Crystal; Space group; Theory; Result
TiP2; I4/mcm, tetragonal; r²SCAN; "mean Bader charge (Ti) 1.55 e; mean Bader charge (P) -0.78 e"
NiPt3Ag2; P-3m1, trigonal; r²SCAN; "mean Bader charge (Ni) 0.49 e; mean Bader charge (Pt) -0.29 e; mean Bader charge (Ag) 0.19 e"
CsLaSn2Br8; P-1, triclinic; r2SCAN+rVV10; "mean Bader charge (Cs) 0.86 e; mean Bader charge (La) 2.02 e; mean Bader charge (Sn) 1.19 e; mean Bader charge (Br) -0.66 e"
Na2TiSi4O11·2H2O; P4212; r²SCAN; "mean Bader charge (Na) 0.90 e; mean Bader charge (Ti) 2.33 e; mean Bader charge (H) 0.62 e; mean Bader charge (Si) 3.36 e; mean Bader charge (O) -1.54 e"
UCo4B; P6/mmm, hexagonal; r²SCAN; "mean Bader charge (U) 1.39 e; mean Bader charge (Co) -0.24 e; mean Bader charge (B) -0.44 e"
HfTa2Fe9; R-3m, rhombohedral; r²SCAN; "mean Bader charge (Hf) 1.63 e; mean Bader charge (Ta) 0.90 e; mean Bader charge (Fe) -0.38 e"
Tb3CrSe6; Pnnm, orthorhombic; r²SCAN; "mean Bader charge (Tb) 1.87 e; mean Bader charge (Cr) 1.28 e; mean Bader charge (Se) -1.15 e"
YNb3Se6; P63/mcm, hexagonal; r²SCAN; "mean Bader charge (Y) 1.94 e; mean Bader charge (Nb) 1.35 e; mean Bader charge (Se) -1.00 e"
BiScO4; P2/c, monoclinic; r²SCAN; "mean Bader charge (Bi) 2.64 e; mean Bader charge (Sc) 2.15 e; mean Bader charge (O) -1.20 e"
Ca2CuO2Br2; I4/mmm, tetragonal; r2SCAN+U+rVV10; "mean Bader charge (Ca) 1.57 e; mean Bader charge (Cu) 1.08 e; mean Bader charge (O) -1.33 e; mean Bader charge (Br) -0.78 e"
Ba3TeO6; R-3, rhombohedral; r²SCAN; "mean Bader charge (Ba) 1.59 e; mean Bader charge (Te) 3.39 e; mean Bader charge (O) -1.36 e"
Ba5CmO6; C2/m, monoclinic; r²SCAN; "mean Bader charge (Ba) 1.36 e; mean Bader charge (Cm) 1.97 e; mean Bader charge (O) -1.47 e"
Cs2HgZn2Se4; C2/m, monoclinic; r2SCAN+rVV10; "mean Bader charge (Cs) 0.78 e; mean Bader charge (Hg) 0.49 e; mean Bader charge (Zn) 0.80 e; mean Bader charge (Se) -0.91 e"
FeZrSbO6; P312, trigonal; r2SCAN+U; "mean Bader charge (Fe) 1.95 e; mean Bader charge (Zr) 2.76 e; mean Bader charge (Sb) 3.08 e; mean Bader charge (O) -1.30 e"
Ba6Rh2AsI3; C2/m, monoclinic; r2SCAN+rVV10; "mean Bader charge (Ba) 1.24 e; mean Bader charge (Rh) -1.60 e; mean Bader charge (As) -1.79 e; mean Bader charge (I) -0.82 e"
V6SiC4; Cmcm, orthorhombic; r²SCAN; "mean Bader charge (V) 1.32 e; mean Bader charge (Si) -1.18 e; mean Bader charge (C) -1.69 e"
Sr12As6N; R-3, rhombohedral; r2SCAN+rVV10; "mean Bader charge (Sr) 1.30 e; mean Bader charge (As) -2.12 e; mean Bader charge (N) -2.57 e"
BaCuV2O7; Pnma; r2SCAN+U; "mean Bader charge (Ba) 1.66 e; mean Bader charge (Cu) 1.31 e; mean Bader charge (V) 2.27 e; mean Bader charge (O) -1.07 e"
Y3MgN; Pm-3m, cubic; r²SCAN; "mean Bader charge (Y) 1.17 e; mean Bader charge (Mg) -1.40 e; mean Bader charge (N) -2.10 e"
Mg2SnCl6; P-31m, trigonal; r2SCAN+rVV10; "mean Bader charge (Mg) 1.74 e; mean Bader charge (Sn) 1.40 e; mean Bader charge (Cl) -0.81 e"
TiMoGaC; P-6m2, hexagonal; r²SCAN; "mean Bader charge (Ti) 1.49 e; mean Bader charge (Mo) 0.86 e; mean Bader charge (Ga) -0.63 e; mean Bader charge (C) -1.73 e"
K2Tc3S6; C2/c; r²SCAN; "mean Bader charge (K) 0.83 e; mean Bader charge (Tc) 0.92 e; mean Bader charge (S) -0.74 e"
TiNbMoRh; P4mm; r²SCAN; "mean Bader charge (Ti) 1.29 e; mean Bader charge (Nb) 0.85 e; mean Bader charge (Mo) -0.80 e; mean Bader charge (Rh) -1.34 e"
LaTiSiO5; C2/c, monoclinic; r2SCAN+U; "mean Bader charge (La) 2.23 e; mean Bader charge (Ti) 2.08 e; mean Bader charge (Si) 3.30 e; mean Bader charge (O) -1.52 e"